DFT results

At the PBE0@PBE level, ZnN4H8Br2 in C2/m shows a computed widest gap near the Fermi level of 6.524 eV and a computed gap between filled and empty levels of 6.524 eV.
According to DFT (PBEsol), Hf substituting for Zr in BaSrZr2O6 in I-42m (1 in 8) has a substitution energy of -0.23 eV.
At the r2SCAN+rVV10 level, the (111) surface plane of Cu3Au-type MnPt3 (6.7 Å thick film) shows a density of states within about 0.2 eV of the Fermi level of 0.811 states/eV per atom, a spin polarisation near the Fermi level of -16.80 % and a largest spin moment on one atom of 4.237 μB.
According to r2SCAN+D3(BJ), MoS3SeTi in #156 (remark: doubtful: the average over energy may be far from the value at the Fermi level itself, and can even change the other way) has a density of states within about 0.4 eV of the Fermi level of 0.161 states/eV per atom.
According to vdW-DF-C09, the (11-20) surface plane of GeSeSnTe in #160 (6.4 Å thick film) (remark: doubtful: it includes the strain energy of another functional's geometry) has a surface energy of 0.59 J/m2.
According to SevenNet-l3i5 (machine-learned potential), a C substitutional on N (next to 4 Hf and 2 Ti) in HfN2Ti in #123 (1 out of 16) has a substitution energy of 1.63 eV.
At the DFT (LDA) level, Ge2SbScSe5 in #156 shows a hole mass (harmonic mean over directions) of 1.116 m_e.
At the DFT (PBEsol) level, Ir3Ni in #221 shows a net magnetic moment of 0.35 μB/atom.